DFT results

Rh (Fm-3m, No. 225), (4 6 5) slab, stepped surface with (111) terraces, unreconstructed / r2SCAN+rVV10 on rescaled PBEsol geometries (remark: not checked against measurements; run without spin, though a magnetic state lies lower) / work function φ: 5.00 eV; vs observed: Rh (Fm-3m): work function = 4.98 eV (thermionic emission)
WOBr3 adsorbed on the W(110) surface / rev-vdW-DF2 (remark: this method missed its lab check; a bond is so stretched that an adsorbate may be little more than its pieces; some starts fell apart, so it may be short-lived) / ΔE_ads (negative for stable adsorption): -5.34 eV / formation energy ΔEf with respect to solid tungsten and gaseous HBr, H2O and H2: -5.77 eV
splitting of a free RuBr3 molecule into neutral RuBr2 and Br fragments / PBE0-D3(BJ)//ωB97X-D3(BJ) (remark: not checked against measurements) / bond dissociation energy at 0 K: 2.04 eV
wurtzite AlN with Sc on 8.33% of the cation sites, (0001) film at -2% biaxial strain, one quasi-random Al44Sc4N48 cell, uniform polarization reversal through the layered hexagonal structure / DFT (LDA) (remark: not checked against measurements) / energy barrier for polarization reversal: 516.7 meV per formula unit / energy of the polarization-reversed state with respect to the starting state, for a fixed dopant arrangement: 0.0 meV per formula unit